Within PBE, a neutral tellurium self-interstitial in MgTe (Cmc2₁, #36) (under +1.5% of biaxial strain in the (10-10) plane, 32-atom cell, Mg-rich) is found to have a formation energy of 2.98 eV.